Simulation summary

Formula; Case; Method; Remark; Gibbs free energy increase at 25 °C between the two points that define the ωB97M-V barrier [kJ/mol]
Si-O bond breaking by OH⁻(aq) in SiO2 modeled as a Si(OH)F2-OSiH3 cluster; 3 extra explicit H2O, [etchant] = 1 M, associative pathway; B3LYP-D4/C-PCM; this method missed its lab check; 52.4